Simulation summary

[PET-OMAD-S (machine-learned potential)] Ca-Be compound CaBe3 in P6_3/mmc (remark: doubtful: the cell and its end members may not have kept one structure): enthalpy of mixing ΔH_mix with respect to pure P63/mmc beryllium and P63/mmc calcium = 240.9 meV/atom